First-principles data

Calculations on the InAlBi2 (11-20) surface in R-3m (8.5 Å thick) with PBE yield a surface energy of 0.3 J/m².